Computed values

amorphous Ga-Zn oxide (Ga:Zn = 5:1), O atom (bonded to 3 Ga; 2.75 Å from the defect) at an O vacancy (charge +2; the missing O was bonded to 3 Ga; nearest metals Ga at 1.7 Å, Ga at 2.4 Å, Ga at 2.7 Å, Ga at 2.9 Å and Ga at 3.2 Å) | DFT-r2SCAN (remark: such values missed their lab check; a learned potential made the glass) | ¹⁷O quadrupolar coupling constant C_Q: 6.15 MHz | asymmetry ηQ of the quadrupole coupling tensor: 0.48
amorphous oxide of Ga and Zn in the atomic ratio 2:1, O atom (bonded to 2 Ga and 2 Zn; 2.84 Å from the defect) at an O vacancy (charge 0; the missing O was bonded to 3 Ga; nearest metals Ga at 1.5 Å, Ga at 1.9 Å, Ga at 2.2 Å, Ga at 3.1 Å and Zn at 3.4 Å) | LAK on r2SCAN geometries (remark: such values missed their lab check; a learned potential made the glass; includes a lasting rearrangement of the glass) | ¹⁷O quadrupolar coupling constant C_Q: 2.82 MHz
amorphous oxide of In and Zn in the atomic ratio 1:5, O atom (bonded to 1 In and 3 Zn at 1.96 to 2.35 Å), undefected host, quenched structure no. 6 | r2SCAN with semicore states (remark: such values missed their lab check; a learned potential made the glass) | ¹⁷O quadrupolar coupling constant C_Q: -1.58 MHz
a-Ga2O3, O atom (bonded to 3 Ga at 1.86 to 2.03 Å), undefected host, quenched structure no. 8 | r2SCAN with semicore states (remark: such values missed their lab check; a learned potential made the glass) | ¹⁷O quadrupolar coupling constant C_Q: 5.18 MHz
amorphous In2O3, O atom (bonded to 4 In; 2.60 Å from the defect) at an O vacancy holding two H (charge +2; as one H on metal and a hydroxyl; the missing O was bonded to 4 In; nearest metals In at 2.1 Å, In at 2.1 Å, In at 2.4 Å, In at 2.6 Å and In at 3.5 Å) | LAK on r2SCAN geometries (remark: such values missed their lab check; a learned potential made the glass) | ¹⁷O quadrupolar coupling constant C_Q: 2.05 MHz
a-InGaZnO (In:Ga:Zn = 1:2:1), O atom (bonded to 1 In, 2 Ga and 1 Zn; 3.63 Å from the defect) at interstitial H (charge +1; as a hydroxyl; nearest metals Ga at 2.5 Å, Ga at 2.5 Å, Zn at 2.9 Å, In at 3.0 Å and In at 4.0 Å) | DFT-r2SCAN (remark: such values missed their lab check; a learned potential made the glass; includes a lasting rearrangement of the glass) | ¹⁷O quadrupolar coupling constant C_Q: -3.03 MHz | asymmetry ηQ of the quadrupole coupling tensor: 0.44
a-InGaZnO (In:Ga:Zn = 1:3:6), O atom (bonded to 4 Zn; 3.40 Å from the defect) at interstitial H (charge -1; as H on metal; nearest metals Zn at 1.6 Å, Zn at 1.7 Å, Zn at 2.9 Å, Zn at 3.1 Å and Zn at 3.2 Å) | DFT-r2SCAN (remark: such values missed their lab check; a learned potential made the glass; usually not the lowest form at this charge; includes a lasting rearrangement of the glass) | ¹⁷O quadrupolar coupling constant C_Q: -2.44 MHz | asymmetry ηQ of the quadrupole coupling tensor: 0.63
amorphous In-Ga-Zn oxide (In:Ga:Zn = 1:1:2), O atom (bonded to 1 In and 3 Zn; 2.96 Å from the defect) at an O vacancy (charge +2; the missing O was bonded to 2 In and 1 Ga; nearest metals In at 2.3 Å, In at 2.3 Å, Ga at 3.2 Å, Ga at 3.3 Å and Ga at 3.3 Å) | LAK on r2SCAN geometries (remark: such values missed their lab check; a learned potential made the glass; includes a lasting rearrangement of the glass) | ¹⁷O quadrupolar coupling constant C_Q: -3.18 MHz